Crystal	Space group	Method	Energy of mixing from InGaAs2 and InGaSb2 in the I-42d structure [meV/atom]
ordered In0.5Ga0.5Sb0.5As0.5	Cc	hybrid DFT (HSE06)	14.15